S28 Si4 Sn1 Y12 (P1)
functional: r2SCAN meta-GGA
valence-band separation Ev1 − Ev2: 0.01 eV

Pd2 Pt1 Rh1 (P63/mmc)
functional: r2SCAN meta-GGA
number of electrons in occupied 4d states per Rh atom: 8.1
occupied Rh 4d band centre relative to EF: -2.73 eV
number of electrons in occupied 4d states per Pd atom: 9.2
occupied Pd 4d band centre relative to EF: -2.86 eV
number of electrons in occupied 5d states per Pt atom: 9.0
occupied Pt 5d band centre relative to EF: -3.20 eV

CeCrS3 (Pnma)
functional: r2SCAN meta-GGA
hole effective mass along b: 2.3 m_0
hole effective mass along the c axis: 46 m_0

Ba1 Mg1 Sn2 Zn1 (I-4m2)
functional: r2SCAN meta-GGA
electronic density of states at the Fermi level N(EF): 0.18 per eV per atom

Y3Pt12Sn (P4/mmm)
functional: r2SCAN meta-GGA
stiffness matrix element C11: 264 GPa
stiffness matrix element C12: 155 GPa
stiffness matrix element C13: 160 GPa
stiffness matrix element C33: 265 GPa
stiffness matrix element C44: 88.7 GPa
stiffness matrix element C66: 85.3 GPa

C2H5NO (R3c)
functional: r²SCAN+rVV10
energy above the convex hull: 61 meV/atom
cohesion energy: 4.32 eV per atom
calculated density: 1.26 g/cc

K2 Mo1 O8 P1 Sm1 (Ibca)
functional: r2SCAN meta-GGA
formation enthalpy: -2.75 eV per atom

Al2 Hf1 Ni4 Ti1 (P-6m2)
functional: r2SCAN meta-GGA
ρλ along the worst axis: 15.9 ×10⁻¹⁶ Ω m²

As1 Ga1 Rb1 (C2/m)
functional: r²SCAN+rVV10
electron effective mass m*: 0.23 m_0

C7H16ClN3SSn (P-1)
functional: r²SCAN+rVV10
shortest N–H bond length: 1.01 Å
shortest H–C bond length: 1.09 Å
shortest N–C bond length: 1.29 Å
shortest C–S bond length: 1.77 Å
shortest Sn–C bond length: 2.13 Å
shortest Sn–Cl bond length: 2.56 Å

Au1 Ga2 Zn5 (Cm)
functional: r2SCAN meta-GGA
calculated band gap Eg: 0.00 eV

TaNbZn2 (P4/mmm)
functional: r2SCAN meta-GGA
electronic density of states at the Fermi level N(EF): 0.41 per eV per atom

Au1 Li10 N3 (P-6m2)
functional: r2SCAN meta-GGA
atomic volume: 12.6 A^3/atom

Sc3InP (Pm-3m)
functional: r2SCAN meta-GGA
spectral reflectance R(λ) at 450 nm: 36 %
spectral reflectance R(λ) at 550 nm: 58 %
spectral reflectance R(λ) at 633 nm: 59 %
spectral reflectance R(λ) at 650 nm: 58 %

Hg2SICl (C2/m)
functional: r²SCAN+rVV10
electron mass parallel to the b-axis: 0.23 m_0
effective mass of electrons at an angle of 16° to the normal of the (100) plane: 0.26 m_0
effective electron mass at 16° to the c direction: 0.44 m_0

In4Sn3O12 (P-1)
functional: r²SCAN shifted to the HSE06 gap
n∞: 2.01
ε_inf: 4.02
index of refraction n for 589 nm light: 2.06
static electronic birefringence: 0.007
double refraction for 589 nm light: 0.006
Abbe number Vd: 21

ZrI4 (C2/c)
functional: r²SCAN+rVV10
shortest Zr–I bond length: 2.71 Å

Al12 Fe1 Mg16 (R3m)
functional: r2SCAN meta-GGA
net magnetization: 0.053 T
spin polarization at the Fermi level: -7 %

CsLiSeO3·2H2O (Cm)
functional: HSE06 hybrid DFT
calculated band gap Eg: 5.91 eV

Cl6 Cs1 Cu1 V1 (C2)
functional: r²SCAN+U+rVV10
atomic volume: 29.1 A^3/atom

zirconium(IV) oxide (Pbca)
functional: r2SCAN meta-GGA
stiffness matrix element C44: 105 GPa
stiffness matrix element C55: 81.7 GPa
stiffness matrix element C66: 85.0 GPa

O5 P1 Tc1 (C2/c)
functional: HSE06 hybrid DFT
calculated minimum direct band gap: 1.27 eV

Pd3 Rh1 (Pm-3m)
functional: r2SCAN meta-GGA
shortest Rh–Pd bond length: 2.75 Å

Cl9 Mn2 Pd1 Tl3 (P-3m1)
functional: r²SCAN+U+rVV10
DOS-weighted average of E − E_VBM over occupied Pd 4d states: -1.92 eV
number of electrons in occupied 3p states per Cl atom: 5.5
DOS-weighted average of E − E_VBM over occupied Cl 3p states: -2.38 eV